Simulation summary

compound  symmetry  functional  computed difference between the direct and fundamental G0W0 band gaps without excitonic effects [eV]
Hg2Mo2O7  P2/c  G0W0@r2SCAN  0.13
BaSr2MgSi2O8  P-3m1  G0W0@r2SCAN  0.19
scheelite-type barium tungstate  -  G0W0@r2SCAN  0.06